Within r2SCAN, Co substituting for Cu at the coincidence interface of Al-terminated θ-CuAl2(001) with O-terminated α-quartz SiO2(0001) (substituting for Cu 2.3 Å from the interface plane, one solute atom per 1.08 nm², matched at 3:5 surface cells, rotated by 15°, SiO2 strained by 3.5% and -0.4%) (remark: not checked against measurements; an idealized interface, with no sites tried inside the SiO2; the partner has distorted) is found to have a segregation energy from a substitutional site in bulk CuAl2 (negative if bound) of -0.07 eV.
Within rev-vdW-DF2, the reaction Mo((CH3)3CN)2Cl2* → Mo((CH3)3CN)Cl2* + (CH3)3CN* on Mo(110) precovered with 11.4 H per nm² (1.75 nm² cell) is found to have a Mo-N distance in the transition state (breaking bond) of 3.00 Å, a magnitude of the transition state's imaginary frequency (rigid slab) of 65 cm-1, a net Bader charge on the adsorbate in the transition state of -1.94 e and a zero-point correction to the forward barrier of -0.01 eV.